Calculated properties

| Formula | Space group | Case | Method | Remark | Result |
|---|---|---|---|---|---|
| Ba-Cd-Cu compound Ba2CdCu | R3m | in the unit cell of Ba2AgCu | TPSS | - | density of states within about 0.2 eV of the Fermi energy 0.863 states/eV per atom; average band velocity magnitude at EF 3.857 10⁵ m/s |
| vanadium titanium selenide VTi2Se6 | R-3 | - | rVV10 | - | density of states within about 0.2 eV of the Fermi energy 0.532 states/eV per atom; spin polarization near EF 66.38 %; G_Hill 22.80 GPa; Young's modulus (Voigt–Reuss–Hill average) 57.61 GPa; C11 106.0 GPa; C12 27.91 GPa |
| Yb-Pd-Au compound YbPdAu4 | F-43m | - | optB88-vdW | doubtful | density of states within about 0.2 eV of the Fermi energy 0.220 states/eV per atom |
| Al2 As3 B3 Sb2 | Imm2 | under an applied pressure of 8 GPa | optB88-vdW | doubtful: the result may owe much to the strain of another method's geometry | density of states within about 0.2 eV of the Fermi energy 0.183 states/eV per atom |
| magnesium silicide MgSi | P21/m | - | HSE06 hybrid DFT | - | density of states within about 0.2 eV of the Fermi energy 0.159 states/eV per atom; average band velocity magnitude at EF 7.446 10⁵ m/s |
| hcp Mg | - | -3.6% [11-20] uniaxial strain, lateral dimensions fixed | r2SCAN meta-GGA | - | density of states within about 0.2 eV of the Fermi energy 0.356 states/eV per atom; average band velocity magnitude at EF 9.329 10⁵ m/s; directionally averaged bare plasma frequency 7.321 eV; ρ0λ averaged over transport directions 10.82 10⁻¹⁶ Ω m²; uniaxial tensile stress (negative in compression) -2.926 GPa |
| Fe2 Os1 Ru1 Si4 Sr2 | C222 | - | r2SCAN+rVV10 | not the ground state | density of states within about 0.2 eV of the Fermi energy 0.399 states/eV per atom; spin polarization near EF -25.24 %; highest spin magnetic moment among all atomic sites 2.345 μB |
| Sc2Pd3Pt | R-3m | - | r2SCAN meta-GGA | - | density of states within about 0.2 eV of the Fermi energy 0.683 states/eV per atom |
| Ti-Ru-Cu compound TiRuCu4 | F-43m | - | DFT (PBEsol) | - | density of states within about 0.2 eV of the Fermi energy 1.051 states/eV per atom; G_Hill 54.61 GPa; Young's modulus (Voigt–Reuss–Hill average) 149.8 GPa; C11 312.6 GPa; C12 135.9 GPa; C44 39.16 GPa |
| tungsten oxide WO2 | Fm-3m | - | DFT-LDA | - | density of states within about 0.2 eV of the Fermi energy 1.357 states/eV per atom; average band velocity magnitude at EF 2.179 10⁵ m/s |
| zirconium titanium molybdenum germanide ZrTi2MoGe2 | P4mm | - | r2SCAN meta-GGA | - | density of states within about 0.2 eV of the Fermi energy 0.598 states/eV per atom; directionally averaged bare plasma frequency 3.709 eV; free-carrier plasma energy in the ab plane 4.190 eV; intraband plasma frequency ωp (E ∥ c) 2.480 eV; ρ0λ averaged over transport directions 14.41 10⁻¹⁶ Ω m²; ρ0λ within the basal plane 11.50 10⁻¹⁶ Ω m² |
| CaTaIr2Al | I-4m2 | - | r2SCAN meta-GGA | - | density of states within about 0.2 eV of the Fermi energy 0.607 states/eV per atom; directionally averaged bare plasma frequency 3.655 eV; free-carrier plasma energy in the ab plane 3.524 eV; intraband plasma frequency ωp (E ∥ c) 3.904 eV; ρ0λ averaged over transport directions 14.40 10⁻¹⁶ Ω m²; ρ0λ within the basal plane 15.38 10⁻¹⁶ Ω m² |
| copper telluride CuTe | P42/mnm | - | DFT (PBEsol) | - | density of states within about 0.2 eV of the Fermi energy 0.751 states/eV per atom |
| Sr-La-Y-Ag compound SrLaYAg | P4mm | in the unit cell of CaLaYAg | HSE06 hybrid DFT | - | density of states within about 0.2 eV of the Fermi energy 0.847 states/eV per atom |
| S1 Sb1 Zr2 | R3m | in the unit cell of Ti2SbS | DFT-LDA | - | density of states within about 0.2 eV of the Fermi energy 0.486 states/eV per atom; average band velocity magnitude at EF 5.828 10⁵ m/s |
| SrRhCoP2 | I-4m2 | - | MS-PBEl | - | density of states within about 0.2 eV of the Fermi energy 0.554 states/eV per atom |
| Mg-Sc-Ag compound Mg2Sc3Ag | P4/mmm | - | DFT (PBEsol) | - | density of states within about 0.2 eV of the Fermi energy 1.060 states/eV per atom; directionally averaged bare plasma frequency 3.594 eV; free-carrier plasma energy in the ab plane 3.651 eV; intraband plasma frequency ωp (E ∥ c) 3.479 eV; ρ0λ averaged over transport directions 12.92 10⁻¹⁶ Ω m²; ρ0λ within the basal plane 12.62 10⁻¹⁶ Ω m² |
| lanthanum lutetium phosphide LaLuP2 | P4/mmm | - | HSE06 hybrid DFT | - | density of states within about 0.2 eV of the Fermi energy 0.035 states/eV per atom; G_Hill 57.62 GPa; Young's modulus (Voigt–Reuss–Hill average) 140.2 GPa; C11 154.8 GPa; C12 65.05 GPa; C13 27.78 GPa |
| lanthanum osmium silicide LaOsSi3 | I4mm | biaxially strained by -2% in the (001) plane | SCAN+rVV10 | - | density of states within about 0.2 eV of the Fermi energy 0.348 states/eV per atom; elastic strain energy 10.84 meV atom⁻¹; average in-plane stress (σxx + σyy)/2 (tensile > 0) -4.965 GPa |
| Sc3As2S | Immm | at 10 GPa | DFT (PBEsol) | - | density of states within about 0.2 eV of the Fermi energy 0.269 states/eV per atom |
| Ni2PdSi2 | P4/mbm | - | r2SCAN meta-GGA | - | density of states within about 0.2 eV of the Fermi energy 0.148 states/eV per atom |
| V-Cu compound VCu3 | Fm-3m | - | DFT-LDA | - | density of states within about 0.2 eV of the Fermi energy 0.553 states/eV per atom; average band velocity magnitude at EF 2.763 10⁵ m/s |
| O2 Sb1 Sc2 | I4/mmm | - | HSE06 hybrid DFT | - | density of states within about 0.2 eV of the Fermi energy 0.093 states/eV per atom |
| Au-Cu compound AuCu | P-6m2 | - | HSE06 hybrid DFT | - | density of states within about 0.2 eV of the Fermi energy 0.231 states/eV per atom; average band velocity magnitude at EF 13.87 10⁵ m/s |